Simulation summary

Formula, Case, Theory, E_vac − E_CBM [eV]
3R-MoSe2, "freestanding sheet, 1 layer", MS2, 3.96